First-principles data

Compound	Symmetry	Case	Method	m$_e$* [m_e]
ordered Ba$_{0.75}$Sr$_{0.25}$O	Pm$\bar{3}$m, No. 221	-	r2SCAN, without spin-orbit coupling, over all directions	0.51
Hf(CN$_2$)$_2$	Pbcn, No. 60	-	r2SCAN, without spin-orbit coupling, over all directions	1.11
SrBe$_3$O$_4$	P$\bar{6}$2c, No. 190	-	r2SCAN+rVV10	0.51
perovskite CaHfO$_3$	-	-	HSE06 with spin-orbit coupling where it matters, over all directions	0.90
Ca$_3$MoN$_4$	Pmn2$_1$, No. 31	-	HSE06 with spin-orbit coupling where it matters, over all directions	1.42
Cu$_3$PSe$_2$S$_2$	Pmn2$_1$, No. 31	carriers: electrons	HSE06 without spin-orbit coupling, over all directions	0.58
Li$_3$SbS$_4$	Pmn2$_1$, No. 31	-	r2SCAN	0.99
CaGa4O7	C2/c	-	r2SCAN, without spin-orbit coupling, over all directions	0.38